Calculated properties

## SnSe (space group P4/nmm)
DFT (PBE) results
theoretical density: 5.55 g/cm3
decomposition energy ΔE_d (compound minus competing phases): 144 meV atom⁻¹
cohesive energy E_c: 3.19 eV per atom
experimental value: SnSe (Pnma): cohesive energy 619 kJ/mol, or 3.21 eV per atom (heats of formation); SnSe (orthorhombic, Pnma): density 6.18 g/cm³

## Na2TeI6 (space group P-31m)
DD-RSH-CAM with spin-orbit coupling results
calculated band gap E_g: 2.52 eV

## Li₂SrIr₃ (space group P6/mmm)
r2SCAN meta-GGA results
maximum local magnetic moment: 0.68 μ_B
magnetization: 0.00 T
magnitude of the spin polarisation P at the Fermi energy: 0.0 %
ferromagnetic stabilization energy relative to the lowest competing magnetic order: -6 meV per magnetic atom

## Cs₂AgTcBr₆ (space group Fm3̄m)
r2SCAN meta-GGA results
magnetic moment per atom: 0.20 μ_B/atom

## Ca₂RuO₃I (space group Cmcm)
r2SCAN+rVV10 results
maximum local magnetic moment: 0.58 μ_B
magnetization: 0.00 T
ferromagnetic stabilization energy relative to the lowest competing magnetic order: -46 meV per magnetic atom

## N₂S₄O₄ (space group P1̄), spin-unpolarized
r2SCAN+D4 results
calculated band gap E_g: 1.61 eV

## KAlS₂ (space group I4̄m2)
r2SCANh results
magnetic moment per atom: 0.00 μ_B/atom

## KSnP (space group P63mc)
r2SCAN meta-GGA results
electronic contribution to the dielectric constant from r2SCAN: 7.78

## La₈(CN₂)₁₁I₂ (space group C2/m)
r2SCAN+rVV10 results
bulk modulus K: 48 GPa

## Ca₂Ga₂O₅ (space group Ima2)
r2SCAN meta-GGA results
rigidity modulus: 69 GPa
tensile modulus: 178 GPa

## Sc₃SnB (space group Pm3̄m)
DFT (PBE) results
E_f: -0.61 eV per atom

## SrCaF₄ (space group R3̄m)
r2SCAN meta-GGA results
E_f: -4.23 eV per atom